Simulation summary

## ZrTi3O2S2 in P3m1
r2SCAN meta-GGA results
density of states within about 0.2 eV of the Fermi level: 0.658 states/eV per atom

## Au2SnSb in R-3m
DFT (PBEsol) results
density of states within about 0.2 eV of the Fermi level: 0.415 states/eV per atom
mean Fermi velocity: 10.11 10⁵ m/s
Drude plasma energy (mean over directions): 8.583 eV
Drude plasma energy (in the basal plane): 8.893 eV
Drude plasma energy (along c): 7.928 eV
resistivity times mean free path, ρλ (mean over directions): 8.251 10⁻¹⁶ Ω m²